First-principles data

AM05 run on tetragonal AlCa4InLa2O2 (I4/mmm) (remark: doubtful: the cell and its end members may not have kept one structure) finished: energy of mixing from Ca2LaAlO and Ca2LaInO in the P4/mmm structure = 0.855 meV/atom